DFT results

| Formula | Symmetry | System | Method | Electron affinity [eV] |
|---|---|---|---|---|
| ScPoBr | No. 59 | nanosheet, 1L | HSE06+D3 | 4.08 |